GGA-PBEsol gives substitutional In on the Rh site at the 1/2⟨110⟩ edge dislocation in rhodium (No. 225) (dislocation with b = 1/2⟨110⟩ lying along ⟨112⟩ in the (111) slip plane, defect–image distance 9.3 Å along the line) a distance between In and its closest neighboring atom at the core of 2.64 Å, a Löwdin charge on In at the dislocation core of -0.62 e, a distance of the lowest-energy site from the dislocation core centre of 3.0 Å and an excess Voronoi volume of the lowest-energy site, evaluated in the undecorated dislocation core of 6.7 %.
r2SCAN meta-GGA predicts that an extra In atom in silicon-rich hydrogenated amorphous silicon nitride (SiN:H) with 13% H (charge +1, mean over cells' lowest sites) (remark: this method missed its lab check; the glass is a bond-switching model) has a minimum interatomic distance to In of 2.45 Å.
r2SCAN meta-GGA gives an extra In atom in amorphous SiBCN with 8% H (charge +1, mean over cells' lowest sites) (remark: this method missed its lab check; the glass is a bond-switching model; the guest binds to a flaw of the glass in some cells) a minimum interatomic distance to In of 2.42 Å.